SrCa₂Ga₂ (I4/mmm) by GGA-PBEsol => mean density of states in a window of roughly ±0.4 eV centred on EF 0.857 states/eV per atom
Y2Pd3CuGa4 (P-4m2), neutral Y-on-Pd antisite (4-fold site), 30-atom cell by GGA-PBEsol => mean density of states in a window of roughly ±0.4 eV centred on EF 0.533 states/eV per atom
TiPtS₄ (P3̄m1), neutral sulfur monovacancy (VS) (site 1 of 4), 36-site supercell by rVV10 => mean density of states in a window of roughly ±0.4 eV centred on EF 0.347 states/eV per atom
PtPdTe₃S, gold dopant on a platinum site (AuPt) in a sheet, on 1 of 4 sublattice sites by HSE => mean density of states in a window of roughly ±0.4 eV centred on EF 0.324 states/eV per atom